First-principles data

At the PBEsol ΔSCF on r2SCAN+rVV10 geometries level, an F atom (bonded to 2 Hf of the surface) of reacted HF (split into F (on Hf) and H (on Cl)) on chlorinated m-HfO₂(1̄11) slab with Cl densities of 2.3 nm⁻² (terminal) and 6.9 nm⁻² (bridging) (coverage 0.76 per nm²) (remark: its lab check passed, but had no case like this; other products may be lower) shows a F 1s binding energy (referenced to the vacuum level of the adsorbate-free surface, calibrated to one measured line) of 691.12 eV.

According to PBEsol ΔSCF on r2SCAN+rVV10 geometries, an F atom (bonded to Al of the surface; one of 2 alike) of reacted F2 (split into 2 × F (on Al)) on pristine aluminum (111) substrate (coverage 0.91 per nm²) (remark: its lab check passed, but had no case like this; other products may be lower) has a F 1s core-level binding energy (CLBE, Fermi-level reference, aligned to one measured peak) of 683.89 eV.

According to HSE06 ΔSCF on r2SCAN+rVV10 geometries, an F atom (bonded to 2 Al of the surface) of reacted CF2 (split into C (on Al and N) and 2 × F (on Al)) on partially F-terminated AlN(0001) (three F to every four top Al atoms) (coverage 1.00 per nm²) (remark: its lab check passed, but had no case like this; the slab has an unscreened polarization field; the slab's own field lowers the top's lines by roughly 0.55 eV against the substrate's; other products may be lower) has a F 1s binding energy (referenced to the vacuum level of the adsorbate-free surface, calibrated to one measured line) of 693.91 eV.

According to PBEsol ΔSCF on r2SCAN+rVV10 geometries, an F atom (bonded to Hf; one of 2 alike) of intact adsorbed HfF4 on amorphous Si₂N₂O terminated with 1.7 NH₂, 3.4 OH and 3.4 NH per nm² (coverage 0.85 per nm²) (remark: its lab check passed, but had no case like this; one small patch, and a learned potential made the glass; the surface is metastable, as it has a lower form) has a F 1s binding energy (referenced to the vacuum level of the adsorbate-free surface, calibrated to one measured line) of 689.50 eV.

At the r2SCAN ΔSCF on r2SCAN+rVV10 geometries level, an F atom (bonded to Ga and In of the surface) of reacted ClF3 (split into Cl (on As and In), F (on Ga), F (on In) and F (on Ga and In)) on clean In₀.₅Ga₀.₅As(110) surface (coverage 0.69 per nm²) (remark: its lab check passed, but had no case like this; the alloy is an ordered stand-in; other products may be lower) shows a F 1s binding energy (referenced to the vacuum level of the adsorbate-free surface, calibrated to one measured line) of 688.98 eV.

According to r2SCAN ΔSCF on r2SCAN+rVV10 geometries, an F atom (in F5W; bonded to W; F-W 1.89 Å; one of 4 alike) of the adsorbed product of the step WF6 → WF5* + F* on bare GaAs(110) (coverage 0.74 per nm²) (remark: its lab check passed, but had no case like this; the product may have lower forms; less sure, as electrons probably drifted into a level that the hole pulls down) has a F 1s binding energy (referenced to the vacuum level of the adsorbate-free surface, calibrated to one measured line) of 690.15 eV.

According to PBEsol ΔSCF on r2SCAN+rVV10 geometries, an F atom (bonded to S, and to Ru of the surface; one of 2 alike) of intact adsorbed SF4 on Ru(0001) surface with a 1/4 ML p(2×2) oxygen adlayer in hcp hollow sites (coverage 0.99 per nm²) (remark: its lab check passed, but had no case like this; at best metastable, as a reacted form is lower; a bond of the surface opens) has a F 1s core-level binding energy (CLBE, Fermi-level reference, aligned to one measured peak) of 683.93 eV.

According to PBEsol ΔSCF on r2SCAN+rVV10 geometries, an F atom (bonded to C; one of 2 alike) of intact adsorbed CF2 on bare Cu(111) (coverage 1.14 per nm²) (remark: its lab check passed, but had no case like this) has a F 1s core-level binding energy (CLBE, Fermi-level reference, aligned to one measured peak) of 685.96 eV.